Relaxed structures from a DFT study of an O vacancy near the interface of amorphous La2O3 on amorphous SiO2

They can include metastable forms and reference structures, such as a clean host or a free molecule. Learned potentials proposed many of the starting structures, and made any amorphous part.

A periodic cell (La36O123Si35, charge +1, net moment 1 μB), relaxed in HSE06:
194
Lattice="11 0 0 0 11 0 0 0 26.0342" pbc="T T T"
Si 1.413 3.839 0.102
O 4.591 5.811 0.071
O 0.957 8.191 0.25
O 5.66 8.177 0.233
O 7.411 10.784 0.427
La 1.303 0.791 0.483
La 8.785 2.983 0.776
O 9.932 0.4 0.856
O 0.164 3.203 0.916
O 2.78 3.312 0.88
La 10.412 6.441 0.879
O 3.009 10.364 1.037
La 2.878 7.314 1.404
O 6.121 3.368 1.514
O 8.896 4.919 2.236
O 5.407 10.825 2.241
La 7.26 9.168 2.266
O 9.326 8.171 2.48
La 6.494 5.369 2.607
O 1.043 6.323 2.579
O 1.219 0.655 2.943
O 8.603 2.057 2.9
O 4.215 5.944 2.986
La 2.71 4.201 3.297
La 10.018 0.047 3.374
La 6.389 1.659 3.407
O 2.984 8.495 3.374
La 3.289 10.731 3.375
O 7.735 10.377 4.132
O 3.704 2.333 4.251
La 9.504 3.914 4.294
La 10.866 7.416 4.303
O 6.818 4.195 4.412
O 0.919 4.01 4.777
O 10.305 1.676 5.036
La 3.925 7.299 5.043
O 10.357 9.468 5.254
La 1.564 1.798 5.515
O 3.565 5.066 5.639
O 9.602 5.927 5.62
O 6.519 1.684 5.669
O 2.705 10.717 5.831
O 1.664 7.433 6.011
La 7.742 8.662 6.07
La 5.346 3.605 6.192
La 8.587 1.055 6.449
O 5.444 8.362 6.578
La 1.493 5.207 6.848
La 1.158 9.561 7.006
O 1.618 2.821 7.601
O 8.799 3.09 7.6
O 7.465 10.37 7.561
La 4.934 10.366 7.778
O 10.577 0.285 7.944
La 8.767 5.633 7.922
O 8.8 7.941 7.993
O 6.241 4.916 8.064
O 5.061 1.97 8.261
O 10.929 5.226 8.622
O 2.836 9.622 8.581
O 2.919 5.347 8.858
La 10.657 2.611 9.055
La 4.846 6.728 9.16
La 3.216 2.856 9.328
La 7.046 2.908 9.274
La 9.263 9.874 9.283
O 5.384 9.027 9.67
O 8.88 1.39 10.095
O 8.422 4.61 10.162
La 1.204 5.901 10.49
O 0.172 8.87 10.602
O 1.15 3.586 10.665
O 2.519 1.133 10.783
La 2.538 9.733 10.834
O 3.178 7.231 11.11
O 6.046 6.562 11.181
O 4.135 3.76 11.471
O 8.425 9.853 11.493
O 6.499 2.376 11.567
La 6.311 8.868 11.723
La 7.974 5.347 12.176
La 8.519 1.179 12.287
Si 5.338 3.139 12.383
O 4.719 10.479 12.405
La 1.986 2.524 12.505
O 10.637 6.274 12.627
La 10.235 8.782 12.721
La 4.229 6.087 12.82
O 0.027 1.471 13.064
O 1.894 5.03 13.119
O 1.498 9.693 13.127
O 5.929 4.405 13.183
O 4.546 2.037 13.33
O 8.818 3.38 13.276
O 8.139 7.604 13.366
Si 4.681 0.434 13.679
Si 0.551 5.624 13.802
O 5.649 7.689 13.918
O 9.507 10.714 14.049
O 3.304 0.199 14.502
Si 10.606 0.8 14.49
O 6.064 0.296 14.559
Si 7.102 7.748 14.616
Si 2.026 10.191 14.553
Si 9.454 3.51 14.744
O 10.743 4.512 14.672
O 0.966 6.826 14.871
O 0.86 0.092 15.271
O 9.945 2.065 15.32
O 3.511 6.323 15.411
O 2.508 8.88 15.391
O 7.333 9.156 15.401
O 8.294 4.122 15.714
O 7.415 6.597 15.719
Si 2.222 7.341 15.743
Si 6.676 10.54 15.876
O 5.66 4.759 16.189
Si 7.25 5.151 16.394
O 7.767 0.459 16.647
Si 4.24 5.397 16.595
O 5.441 10.267 16.881
O 3.132 4.275 16.954
O 2.077 7.291 17.354
O 0.972 2.878 17.73
O 4.482 6.403 17.835
Si 8.267 1.172 18.009
O 7.611 5.179 17.985
O 9.876 1.345 18.108
O 7.563 2.614 18.208
Si 2.389 3.508 18.17
Si 3.334 7.415 18.389
Si 5.183 9.871 18.419
O 3.91 8.898 18.491
O 3.408 2.344 18.618
Si 10.753 2.547 18.752
O 9.773 3.833 18.918
Si 8.155 3.959 18.902
O 6.523 9.142 19.014
O 4.833 0.203 19.269
O 7.839 0.333 19.308
O 1.989 4.513 19.383
Si 3.771 1.29 19.782
O 2.885 6.919 19.83
Si 7.619 9.891 19.951
O 0.374 2.165 20.208
O 9.078 9.206 20.155
O 2.437 0.53 20.281
O 7.65 4.1 20.431
Si 2.525 5.515 20.524
O 4.412 2.16 20.994
Si 1.105 1.005 21.08
O 3.852 4.81 21.105
O 0.383 8.219 21.121
Si 10.281 9.394 21.247
O 0.046 10.803 21.16
O 6.875 10.081 21.365
O 1.5 5.935 21.715
Si 4.408 3.515 21.864
Si 7.462 3.845 22.004
Si 1.373 7.499 22.184
O 2.906 8.087 22.197
O 5.884 3.854 22.381
O 1.637 1.537 22.521
O 8.038 2.404 22.499
O 9.564 9.335 22.681
O 8.126 5.033 22.857
Si 6.372 10.045 22.86
O 4.815 9.662 23.078
O 3.525 3.295 23.208
Si 3.898 8.359 23.419
O 6.473 0.504 23.55
O 0.846 7.808 23.678
O 7.219 8.966 23.709
Si 2.472 2.151 23.769
O 4.891 7.16 23.833
Si 7.591 1.658 23.875
Si 8.805 8.674 23.909
O 9.063 7.109 24.083
Si 8.32 5.683 24.319
O 8.879 0.923 24.56
O 1.407 2.938 24.718
O 0.962 10.364 24.721
O 3.395 1.285 24.778
O 3.047 8.71 24.764
O 6.97 2.662 24.946
Si 1.347 8.846 24.875
O 6.894 6.015 25.055
Si 5.526 6.867 25.322
O 9.261 9.346 25.299
O 9.2 4.874 25.355
La 4.865 3.542 25.678
Si 8.879 10.845 25.815
O 1.403 5.413 25.982
La 4.866 10.538 25.962

A periodic cell (La36O123Si35), relaxed in HSE06:
194
Lattice="11 0 0 0 11 0 0 0 26.0342" pbc="T T T"
Si 1.379 3.86 0.071
O 4.632 5.766 0.058
La 4.909 10.432 0.088
O 5.727 8.143 0.197
O 0.976 8.138 0.327
La 1.356 0.845 0.479
O 7.419 10.803 0.523
La 8.722 2.97 0.735
O 9.982 0.404 0.811
O 2.737 3.309 0.84
O 0.122 3.253 0.885
La 10.34 6.408 0.896
O 3.009 10.431 1.119
La 2.818 6.996 1.423
O 6.108 3.221 1.487
O 8.773 4.926 2.158
La 7.362 9.046 2.408
O 5.404 10.602 2.41
O 9.511 8.25 2.519
O 0.891 6.095 2.597
La 6.434 5.199 2.741
O 8.623 2.034 2.812
O 1.341 0.93 2.972
O 4.09 5.688 2.979
La 10.082 0.087 3.298
La 2.704 3.784 3.339
La 6.386 1.509 3.431
O 2.693 8.263 3.417
La 3.155 10.566 3.479
O 4.161 2.296 4.111
La 9.605 3.9 4.184
La 0.15 7.562 4.205
O 7.923 10.262 4.301
O 6.992 4.006 4.519
O 0.976 3.619 4.869
O 0.306 9.808 4.879
La 3.909 7.086 5.003
O 10.065 1.658 5.052
O 3.512 4.886 5.644
O 10.053 5.739 5.654
O 6.328 1.397 5.768
La 1.185 1.515 5.824
O 2.954 10.758 5.973
La 5.314 3.459 6.135
O 1.753 7.34 6.098
La 7.338 8.672 6.157
La 8.457 1.049 6.537
La 1.352 5.109 6.758
O 5.185 8.229 6.844
La 1.289 9.437 7.029
O 8.668 3.13 7.593
O 10.527 0.033 7.659
La 8.748 5.623 7.709
O 7.312 10.359 7.708
La 4.777 10.613 7.695
O 1.381 2.795 7.766
O 8.746 7.936 7.782
O 6.226 4.97 8.084
O 4.934 2.071 8.259
O 10.846 5.295 8.615
O 2.736 10.006 8.665
O 2.861 5.451 8.852
La 4.799 6.814 9.036
La 9.274 9.802 9.175
La 10.485 2.945 9.274
La 6.942 3.007 9.251
La 3.098 3 9.368
O 5.109 9.179 9.808
O 8.859 1.385 10.029
O 8.54 4.528 10.132
La 1.146 6.156 10.427
O 0.03 8.547 10.491
O 1.123 3.748 10.751
O 2.619 1.281 10.919
La 2.87 9.883 10.877
O 6.106 6.61 11.086
O 3.17 7.317 11.12
O 8.452 9.848 11.416
O 4.141 3.843 11.509
O 6.487 2.435 11.557
La 6.341 8.88 11.665
La 7.997 5.377 12.106
La 8.489 1.176 12.202
Si 5.353 3.21 12.398
O 4.846 10.582 12.428
La 1.978 2.641 12.573
O 10.676 6.301 12.643
La 10.251 8.776 12.636
La 4.227 6.133 12.76
O 10.998 1.508 12.985
O 1.534 9.725 13.044
O 8.817 3.404 13.218
O 5.977 4.482 13.164
O 1.955 5.095 13.219
O 8.172 7.607 13.343
O 4.585 2.126 13.386
Si 4.723 0.521 13.707
Si 0.573 5.658 13.831
O 5.673 7.72 13.86
O 9.494 10.729 13.972
Si 10.584 0.824 14.404
O 3.313 0.233 14.459
Si 2.028 10.228 14.48
O 6.073 0.379 14.629
O 10.747 4.511 14.646
Si 7.118 7.765 14.573
Si 9.443 3.524 14.689
O 0.938 6.851 14.93
O 0.854 0.133 15.179
O 9.925 2.074 15.262
O 2.487 8.927 15.349
O 3.521 6.393 15.416
O 7.337 9.177 15.354
O 8.282 4.142 15.661
O 7.409 6.624 15.695
Si 2.22 7.395 15.744
Si 6.694 10.544 15.884
O 5.651 4.795 16.178
Si 7.249 5.17 16.357
Si 4.238 5.448 16.586
O 7.806 0.412 16.68
O 3.124 4.328 16.945
O 5.46 10.243 16.885
O 2.092 7.369 17.36
O 0.99 2.9 17.724
O 4.482 6.434 17.844
O 7.621 5.178 17.948
Si 8.3 1.165 18.016
O 9.908 1.35 18.099
O 7.588 2.609 18.164
Si 2.399 3.549 18.163
Si 3.34 7.45 18.405
Si 5.204 9.892 18.431
O 3.931 8.925 18.536
O 3.428 2.389 18.601
Si 10.771 2.561 18.742
O 9.783 3.842 18.894
Si 8.162 3.957 18.867
O 6.547 9.178 19.034
O 4.854 0.247 19.243
O 7.882 0.364 19.343
O 1.989 4.543 19.383
Si 3.785 1.326 19.761
O 2.873 6.946 19.837
Si 7.625 9.928 19.992
O 2.45 0.561 20.248
O 0.382 2.181 20.203
O 9.07 9.222 20.217
O 7.649 4.07 20.393
Si 2.52 5.541 20.535
O 4.419 2.189 20.977
Si 1.123 1.019 21.067
O 3.852 4.835 21.102
O 0.073 10.808 21.146
O 0.358 8.217 21.193
Si 10.284 9.418 21.299
O 6.843 10.132 21.38
O 1.494 5.94 21.73
Si 4.416 3.539 21.857
Si 7.475 3.819 21.973
Si 1.357 7.493 22.247
O 2.883 8.088 22.242
O 5.899 3.872 22.349
O 1.653 1.542 22.507
O 8.024 2.362 22.459
O 9.579 9.414 22.738
O 8.181 4.998 22.799
Si 6.335 10.06 22.878
O 4.789 9.652 23.088
O 3.532 3.307 23.195
Si 3.889 8.349 23.46
O 6.424 0.516 23.57
O 0.847 7.778 23.747
O 7.208 8.981 23.694
Si 2.474 2.17 23.764
O 4.882 7.14 23.83
Si 7.576 1.644 23.857
Si 8.789 8.69 23.917
O 9.048 7.118 23.997
Si 8.342 5.674 24.258
O 8.831 0.88 24.563
O 1.384 2.968 24.678
O 3.377 1.309 24.786
O 3.06 8.677 24.825
O 0.977 10.323 24.788
O 6.986 2.702 24.888
O 6.904 5.979 24.968
Si 1.361 8.808 24.96
O 9.232 4.885 25.297
Si 5.556 6.831 25.305
O 9.207 9.313 25.343
La 4.869 3.48 25.687
Si 8.864 10.83 25.852
O 1.403 5.435 25.951

A periodic cell (La36O123Si35, net moment 2 μB), relaxed in HSE06:
194
Lattice="11 0 0 0 11 0 0 0 26.0342" pbc="T T T"
Si 1.37 3.877 0.065
O 4.595 5.808 0.051
O 5.647 8.213 0.099
La 4.872 10.461 0.059
O 0.938 8.159 0.309
La 1.316 0.854 0.488
O 7.391 10.829 0.544
O 9.945 0.415 0.829
La 8.734 2.969 0.774
O 2.74 3.36 0.84
O 0.124 3.225 0.861
La 10.301 6.43 0.919
O 2.985 10.437 1.11
La 2.791 7.054 1.4
O 6.096 3.283 1.498
O 8.847 4.89 2.208
La 7.345 8.999 2.347
O 5.377 10.547 2.439
O 0.92 6.146 2.584
O 9.534 8.33 2.568
La 6.459 5.303 2.659
O 8.555 2.037 2.861
O 1.287 0.893 2.955
O 4.14 5.798 2.984
La 10.029 0.047 3.315
La 2.737 3.882 3.335
La 6.319 1.513 3.364
O 2.696 8.296 3.414
La 3.127 10.58 3.466
O 4.099 2.288 4.083
La 0.17 7.577 4.217
La 9.536 3.92 4.259
O 7.965 10.199 4.485
O 7.019 4.336 4.605
O 0.992 3.681 4.842
O 0.315 9.821 4.898
O 10.112 1.664 5.045
La 3.904 7.141 5.023
O 6.452 1.594 5.646
O 3.533 4.937 5.624
La 1.248 1.546 5.725
O 10.035 5.811 5.671
O 2.981 10.723 5.991
La 5.387 3.561 6.132
O 1.782 7.355 6.097
La 7.426 8.626 6.175
La 8.475 1.002 6.476
La 1.38 5.115 6.755
O 5.232 8.189 6.835
La 1.276 9.465 7.04
O 8.727 3.112 7.582
O 10.565 0.099 7.727
O 1.458 2.779 7.703
O 7.32 10.338 7.666
La 4.787 10.529 7.733
La 8.784 5.617 7.777
O 8.823 7.938 7.867
O 6.257 4.958 8.076
O 5.004 2.032 8.241
O 10.888 5.241 8.617
O 2.76 9.902 8.673
O 2.891 5.406 8.848
La 4.818 6.786 9.052
La 10.549 2.831 9.181
La 6.998 2.957 9.239
La 9.31 9.826 9.213
La 3.152 2.948 9.33
O 5.142 9.135 9.797
O 8.887 1.365 10.042
O 8.538 4.531 10.126
La 1.179 6.067 10.436
O 0.1 8.627 10.535
O 1.147 3.685 10.708
O 2.62 1.225 10.869
La 2.809 9.814 10.89
O 6.111 6.591 11.103
O 3.18 7.269 11.123
O 8.461 9.841 11.439
O 6.508 2.395 11.546
O 4.159 3.804 11.483
La 6.346 8.866 11.675
La 8.012 5.357 12.105
La 8.52 1.169 12.223
Si 5.368 3.171 12.377
O 4.808 10.527 12.437
La 1.999 2.596 12.531
O 10.675 6.274 12.628
La 10.268 8.764 12.659
La 4.249 6.099 12.767
O 0.024 1.494 13.013
O 1.538 9.72 13.079
O 8.831 3.391 13.233
O 5.985 4.441 13.153
O 1.95 5.062 13.184
O 8.18 7.591 13.348
O 4.589 2.087 13.357
Si 4.721 0.486 13.703
Si 0.579 5.636 13.814
O 5.68 7.698 13.868
O 9.514 10.721 13.995
Si 10.604 0.814 14.432
O 3.324 0.224 14.489
Si 2.04 10.219 14.514
O 6.084 0.351 14.607
Si 7.127 7.749 14.578
Si 9.456 3.517 14.704
O 10.754 4.51 14.658
O 0.959 6.842 14.896
O 0.866 0.121 15.217
O 9.94 2.068 15.281
O 3.527 6.369 15.409
O 2.501 8.911 15.372
O 7.346 9.162 15.359
O 8.292 4.131 15.674
O 7.417 6.611 15.703
Si 2.228 7.373 15.738
Si 6.702 10.534 15.876
O 5.658 4.78 16.177
Si 7.255 5.159 16.364
Si 4.244 5.43 16.586
O 7.81 0.417 16.663
O 3.128 4.312 16.946
O 5.468 10.244 16.88
O 2.089 7.329 17.352
O 0.987 2.889 17.726
O 4.486 6.422 17.839
Si 8.294 1.165 18.006
O 7.621 5.176 17.957
O 9.902 1.341 18.107
O 7.587 2.611 18.16
Si 2.392 3.546 18.166
Si 3.339 7.435 18.395
Si 5.19 9.887 18.422
O 3.917 8.917 18.503
O 3.418 2.393 18.622
Si 10.768 2.553 18.745
O 9.784 3.837 18.894
Si 8.164 3.953 18.871
O 6.523 9.171 19.045
O 4.832 0.238 19.234
O 7.853 0.363 19.324
O 1.972 4.554 19.371
Si 3.776 1.319 19.77
O 2.884 6.943 19.836
Si 7.597 9.938 19.994
O 0.379 2.177 20.207
O 9.04 9.236 20.232
O 2.441 0.554 20.261
O 7.657 4.064 20.399
Si 2.51 5.542 20.53
O 4.425 2.174 20.986
Si 1.114 1.016 21.078
O 3.831 4.816 21.096
O 0.315 8.214 21.179
O 0.059 10.81 21.163
Si 10.256 9.425 21.309
O 6.815 10.169 21.379
O 1.485 5.953 21.722
Si 4.415 3.532 21.855
Si 7.474 3.82 21.979
Si 1.327 7.506 22.23
O 2.838 8.135 22.214
O 5.895 3.887 22.342
O 1.65 1.546 22.513
O 8.003 2.357 22.471
O 8.189 4.987 22.812
O 9.561 9.416 22.754
Si 6.31 10.073 22.875
O 4.761 9.671 23.08
O 3.544 3.299 23.201
Si 3.843 8.376 23.438
O 6.404 0.518 23.592
O 0.815 7.791 23.731
O 7.179 8.976 23.671
Si 2.473 2.173 23.769
O 4.809 7.141 23.791
Si 7.556 1.649 23.873
Si 8.757 8.693 23.925
O 9.018 7.123 24.017
Si 8.301 5.682 24.269
O 8.814 0.883 24.57
O 1.392 2.989 24.671
O 3.366 1.308 24.796
O 3.014 8.713 24.8
O 0.92 10.343 24.781
O 6.971 2.704 24.909
O 6.83 5.984 24.906
Si 1.317 8.829 24.941
O 9.161 4.907 25.346
Si 5.504 6.863 25.263
O 9.151 9.318 25.36
La 4.865 3.529 25.678
O 1.352 5.453 25.95
Si 8.832 10.844 25.863

A periodic cell (La36O123Si35, charge -1, net moment 1 μB), relaxed in HSE06:
194
Lattice="11 0 0 0 11 0 0 0 26.0342" pbc="T T T"
O 4.577 5.802 0.01
Si 1.364 3.852 0.081
O 5.658 8.206 0.059
La 4.886 10.453 0.078
O 0.952 8.127 0.305
La 1.332 0.825 0.497
O 7.402 10.797 0.499
O 9.971 0.367 0.8
La 8.711 2.95 0.758
O 2.737 3.327 0.847
O 0.121 3.192 0.872
La 10.283 6.428 0.946
O 2.977 10.387 1.113
La 2.794 6.995 1.425
O 6.157 3.257 1.497
O 8.829 4.862 2.208
La 7.346 8.997 2.351
O 5.387 10.601 2.396
O 0.88 6.103 2.609
O 9.563 8.355 2.576
O 8.635 1.958 2.797
La 6.486 5.213 2.82
O 1.333 0.886 2.968
O 4.119 5.695 2.974
La 10.057 0.002 3.304
La 2.739 3.792 3.354
O 2.678 8.242 3.43
La 6.411 1.468 3.465
La 3.151 10.533 3.469
O 4.228 2.343 4.095
La 9.622 3.834 4.194
La 0.169 7.552 4.241
O 7.922 10.251 4.378
O 7.104 3.822 4.56
O 1.008 3.57 4.878
O 0.339 9.801 4.918
La 3.935 7.082 5.019
O 10.055 1.611 5.062
O 3.529 4.873 5.648
O 10.12 5.699 5.661
O 6.223 1.283 5.843
La 1.165 1.477 5.833
O 2.967 10.766 5.957
La 5.354 3.468 6.126
O 1.777 7.335 6.132
La 7.303 8.689 6.142
La 8.42 1.037 6.527
La 1.36 5.088 6.753
O 5.144 8.266 6.872
La 1.319 9.435 7.046
O 8.643 3.12 7.604
La 8.741 5.636 7.642
La 4.799 10.686 7.635
O 10.524 0.032 7.66
O 1.376 2.789 7.779
O 8.756 7.939 7.763
O 7.332 10.374 7.771
O 6.22 4.976 8.138
O 4.934 2.109 8.276
O 10.84 5.301 8.602
O 2.75 10.109 8.663
O 2.864 5.456 8.859
La 4.808 6.827 9.018
La 9.271 9.802 9.154
La 6.94 3.029 9.267
La 10.474 2.962 9.266
La 3.094 3.01 9.367
O 5.1 9.177 9.836
O 8.88 1.398 10.057
O 8.553 4.531 10.156
La 1.139 6.168 10.406
O 0.05 8.532 10.492
O 1.119 3.759 10.758
O 2.638 1.299 10.946
La 2.903 9.902 10.859
O 6.112 6.617 11.1
O 3.165 7.325 11.118
O 8.471 9.85 11.423
O 4.151 3.853 11.522
O 6.493 2.438 11.581
La 6.353 8.889 11.657
La 8.005 5.383 12.107
La 8.499 1.178 12.206
Si 5.36 3.22 12.414
O 4.866 10.599 12.429
La 1.98 2.657 12.574
La 10.269 8.781 12.625
La 4.235 6.146 12.738
O 10.686 6.306 12.652
O 0.006 1.512 12.996
O 1.551 9.733 13.049
O 8.827 3.408 13.23
O 5.985 4.491 13.181
O 1.97 5.102 13.237
O 4.589 2.139 13.407
O 8.189 7.615 13.354
Si 4.736 0.532 13.71
Si 0.584 5.663 13.836
O 5.681 7.732 13.864
O 9.51 10.727 13.991
Si 10.597 0.826 14.413
O 3.338 0.226 14.475
Si 2.044 10.232 14.484
O 6.091 0.39 14.627
Si 7.127 7.772 14.572
Si 9.458 3.528 14.696
O 10.761 4.515 14.657
O 0.945 6.854 14.942
O 0.874 0.143 15.187
O 9.939 2.078 15.275
O 3.534 6.398 15.419
O 2.493 8.93 15.361
O 7.344 9.179 15.367
O 8.3 4.149 15.673
O 7.413 6.63 15.699
Si 2.23 7.396 15.747
Si 6.705 10.553 15.879
O 5.665 4.792 16.185
Si 7.261 5.176 16.359
Si 4.25 5.448 16.582
O 7.82 0.42 16.674
O 3.136 4.326 16.94
O 5.466 10.263 16.88
O 2.103 7.362 17.364
O 1.003 2.889 17.724
O 4.496 6.431 17.843
Si 8.307 1.177 18.007
O 7.635 5.192 17.953
O 9.916 1.349 18.108
O 7.603 2.626 18.144
Si 2.406 3.555 18.161
Si 3.354 7.445 18.403
Si 5.204 9.901 18.422
O 3.938 8.925 18.521
O 3.437 2.406 18.618
Si 10.783 2.561 18.744
O 9.8 3.848 18.882
Si 8.179 3.965 18.861
O 6.547 9.19 19.025
O 4.845 0.25 19.237
O 7.863 0.388 19.332
O 1.979 4.562 19.363
Si 3.786 1.33 19.77
O 2.899 6.942 19.839
Si 7.615 9.953 19.985
O 2.446 0.565 20.246
O 0.387 2.187 20.208
O 9.062 9.253 20.202
O 7.674 4.06 20.389
Si 2.513 5.543 20.53
O 4.428 2.178 20.989
Si 1.126 1.025 21.078
O 3.824 4.81 21.104
O 0.324 8.217 21.165
O 0.074 10.816 21.156
Si 10.269 9.43 21.295
O 6.829 10.164 21.366
O 1.475 5.951 21.709
Si 4.42 3.532 21.867
Si 7.484 3.802 21.969
Si 1.325 7.504 22.226
O 2.835 8.127 22.201
O 5.907 3.893 22.319
O 7.998 2.329 22.444
O 1.667 1.552 22.509
O 9.558 9.414 22.728
O 8.217 4.952 22.805
Si 6.31 10.06 22.861
O 4.761 9.659 23.038
O 3.558 3.292 23.213
Si 3.848 8.367 23.422
O 6.402 0.504 23.575
O 7.183 8.963 23.646
O 0.812 7.78 23.724
Si 2.483 2.168 23.782
O 4.818 7.133 23.759
Si 7.559 1.629 23.857
Si 8.76 8.676 23.897
O 9.014 7.105 23.958
Si 8.306 5.669 24.256
O 8.821 0.863 24.547
O 1.393 2.98 24.673
O 3.367 1.29 24.799
O 3.021 8.696 24.781
O 0.93 10.321 24.776
O 6.973 2.695 24.878
O 6.827 5.967 24.868
Si 1.328 8.809 24.944
Si 5.505 6.85 25.24
O 9.168 4.914 25.343
O 9.17 9.29 25.326
La 4.888 3.521 25.738
Si 8.849 10.815 25.839
O 1.343 5.428 25.974

A periodic cell (La36O123Si35, charge +1, net moment 1 μB), relaxed in HSE06:
194
Lattice="11 0 0 0 11 0 0 0 26.0342" pbc="T T T"
Si 1.426 3.689 0.087
O 0.991 8.094 0.191
O 5.465 8.207 0.156
La 1.131 0.607 0.382
O 7.225 10.648 0.494
La 8.732 3.003 0.831
La 10.609 6.252 0.792
O 9.756 0.364 0.903
O 0.133 3.145 0.893
O 2.789 3.225 0.885
O 2.925 10.204 0.972
La 3.076 7.534 1.364
O 6.257 3.619 1.544
O 5.211 0.31 2.116
O 9.111 5.002 2.355
O 1.282 6.498 2.582
La 6.47 9.332 2.582
O 1.018 0.481 2.755
La 6.711 5.655 2.76
O 8.53 2.127 2.948
O 4.306 5.999 2.87
O 4.112 8.804 3.186
La 2.739 4.386 3.269
La 3.179 10.949 3.269
La 9.849 0.062 3.364
La 6.261 1.962 3.419
O 3.551 2.349 4.11
O 6.552 7.577 4.194
O 7.583 10.428 4.21
La 9.451 3.913 4.408
La 10.964 7.239 4.407
O 6.88 4.252 4.459
O 0.896 4.215 4.801
O 10.295 1.678 5.027
La 4.251 7.38 5.01
O 10.194 9.275 5.165
La 1.534 1.911 5.489
O 3.718 5.12 5.578
O 9.426 6.047 5.627
O 2.5 10.771 5.617
O 6.464 1.785 5.694
O 1.739 7.487 5.894
La 7.854 8.543 5.963
La 5.474 3.751 6.322
La 8.496 1.048 6.428
La 1.715 5.272 6.892
O 5.402 8.221 6.918
La 1.181 9.607 6.961
O 1.727 2.87 7.57
O 8.84 3.106 7.569
O 7.51 10.37 7.591
O 10.627 0.312 7.874
La 5.082 10.35 7.885
La 8.861 5.691 7.991
O 6.376 4.995 8.119
O 8.877 7.954 8.06
O 5.194 2.052 8.326
O 2.846 9.763 8.515
O 0.068 5.271 8.58
O 3.075 5.345 8.84
La 10.728 2.619 8.987
La 4.962 6.803 9.118
La 3.298 2.837 9.349
La 7.157 2.942 9.334
La 9.337 9.888 9.264
O 5.316 9.135 9.804
O 8.984 1.424 10.089
O 8.557 4.628 10.205
La 1.28 5.895 10.505
O 1.221 3.574 10.637
O 0.251 8.866 10.596
O 2.611 1.133 10.803
La 2.653 9.733 10.807
O 3.227 7.222 11.1
O 6.153 6.621 11.192
O 4.217 3.752 11.479
O 8.501 9.87 11.486
O 6.577 2.351 11.599
La 6.393 8.902 11.794
La 8.066 5.38 12.21
La 8.625 1.194 12.289
Si 5.417 3.133 12.399
O 4.743 10.475 12.427
La 2.052 2.524 12.504
O 10.692 6.262 12.609
La 10.327 8.792 12.703
La 4.314 6.092 12.789
O 0.106 1.47 13.085
O 1.952 5.027 13.09
O 1.581 9.705 13.114
O 6.011 4.412 13.176
O 8.883 3.388 13.295
O 4.611 2.044 13.352
O 8.228 7.621 13.4
Si 4.725 0.438 13.693
Si 0.612 5.618 13.784
O 5.733 7.679 13.935
O 9.571 10.716 14.045
O 3.353 0.216 14.528
Si 10.673 0.79 14.505
O 6.114 0.267 14.551
Si 7.181 7.741 14.645
Si 2.093 10.184 14.552
O 10.813 4.513 14.672
Si 9.525 3.508 14.761
O 1.03 6.832 14.833
O 0.913 0.059 15.284
O 10.018 2.062 15.329
O 3.57 6.295 15.383
O 2.587 8.865 15.375
O 7.396 9.146 15.436
O 8.373 4.115 15.744
O 7.489 6.581 15.736
Si 2.288 7.325 15.715
Si 6.717 10.529 15.877
O 5.725 4.737 16.174
Si 7.31 5.135 16.411
O 7.796 0.479 16.618
Si 4.293 5.36 16.566
O 3.19 4.223 16.905
O 5.481 10.253 16.881
O 2.12 7.25 17.322
O 1.004 2.839 17.684
O 4.522 6.361 17.811
Si 8.292 1.167 17.989
O 7.641 5.166 18.009
O 9.9 1.329 18.081
Si 2.425 3.467 18.117
O 7.591 2.606 18.216
Si 3.371 7.369 18.363
Si 5.194 9.841 18.408
O 3.929 8.859 18.456
O 3.43 2.307 18.601
Si 10.785 2.528 18.714
O 9.814 3.82 18.891
Si 8.195 3.942 18.917
O 6.519 9.111 19.031
O 4.833 0.165 19.26
O 7.857 0.305 19.264
O 2.011 4.488 19.309
Si 3.761 1.243 19.766
O 2.93 6.865 19.802
Si 7.613 9.887 19.944
O 2.419 0.471 20.23
O 0.39 2.134 20.172
O 9.048 9.172 20.169
O 7.718 4.056 20.458
Si 2.531 5.461 20.477
Si 1.096 0.956 21.036
O 4.375 2.092 21.004
O 3.817 4.732 21.106
O 0.322 8.168 21.101
O 0.027 10.764 21.134
Si 10.249 9.363 21.257
O 6.882 10.162 21.349
O 1.471 5.878 21.634
Si 4.386 3.448 21.874
Si 7.456 3.811 22.025
Si 1.334 7.429 22.122
O 2.842 8.075 22.104
O 5.87 3.803 22.342
O 1.627 1.495 22.47
O 8.024 2.383 22.569
O 9.55 9.319 22.701
Si 6.319 10.083 22.818
O 8.07 5.009 22.897
O 4.756 9.684 22.95
O 3.524 3.223 23.234
Si 3.864 8.368 23.295
O 6.355 0.531 23.546
O 0.827 7.654 23.636
Si 2.457 2.07 23.737
O 4.901 7.202 23.685
O 7.164 9.017 23.685
Si 7.505 1.643 23.924
Si 8.741 8.686 23.917
O 8.964 7.111 24.064
Si 8.224 5.7 24.345
O 8.724 0.846 24.642
O 3.015 8.686 24.648
O 0.858 10.224 24.616
O 3.32 1.131 24.714
O 1.374 2.794 24.713
Si 1.324 8.732 24.791
O 6.889 2.648 24.997
O 6.775 6.015 25.053
Si 5.413 6.909 25.219
O 9.176 9.314 25.33
O 9.096 4.907 25.409
La 4.889 3.663 25.806
La 4.775 10.621 25.842
O 1.413 5.258 25.905
O 4.382 5.897 25.928
Si 8.684 10.758 25.902
